Calculated properties

Q: What does r2SCAN+rVV10 give for P-3m1 SnS2(0001) on Fm-3m SnTe(100)?
A: The work of separation is 0.37 J m⁻², the shortest nearest-neighbour distance across the interface is 3.32 angstrom and the interfacial dipole shift is 0.99 eV.

Q: What does r2SCAN+rVV10 with HSE06 band edges give for C2/m CuAl(001) on Fm-3m SrSe(100) (remark: this method failed a lab check: a barrier's change between two metals on one substrate)?
A: The Schottky barrier height for electrons is 0.95 eV and the Schottky barrier height for holes is 1.99 eV.

Q: What does r2SCAN+rVV10 give for monoclinic Y2SiO5(10-1) on cubic ZnTe(110)?
A: The work of separation is 0.74 J m⁻², the shortest nearest-neighbour distance across the interface is 1.95 angstrom and the interfacial dipole shift is -0.60 eV.

Q: What does r2SCAN+rVV10 with HSE06 band edges give for Re(0001) on top of Si2N2O(010)?
A: The Schottky barrier height for electrons is 4.05 eV.